Calculated properties

Q: What does hybrid DFT (HSE06) give for C substituting for O together with added H near the amorphous SiO₂/amorphous InGaZnO₄ interface (structural model 2) (depth in a-SiO₂ = 1.7 Å, relative to interface 1) (remark: one site in one model; the passivant doesn't stay bonded at the defect; includes a wider rearrangement of the stack; an unsure charge correction; not checked against measurements)?
A: The H dissociation energy to interstitial H 5.0 Å into a-SiO₂, EF at the VBM of a-InGaZnO₄ is 1.40 eV.